Computed values

| formula | system | method | remark | result |
|---|---|---|---|---|
| amorphous In-Ga-Zn oxide (In:Ga:Zn = 2:1:2) | O atom (neighbours Ga at 1.81 Å (which has 4 O), Ga at 1.85 Å (4 O), Zn at 1.95 Å (4 O)), defect-free, quenched sample 1 | r2SCAN ΔSCF | not checked against measurements; a learned potential made the glass | ΔBE(O 1s) relative to the O mean in the defect-free film 0.39 eV |
| C2H2 adsorbed on the Ir(111) surface precovered with 16.5 × 10^14 Si atoms/cm² | 1.03 nm² cell | r2SCAN+rVV10//rev-vdW-DF2 | the same calculation in rev-vdW-DF2 missed its lab check on clean surfaces; the surface itself rearranges; the layer has a lower arrangement that the search missed; the layer is metastable | chemisorption or physisorption energy (negative if bound) -3.76 eV; shift in adsorption energy vs. the clean surface (positive if weaker) -0.38 eV |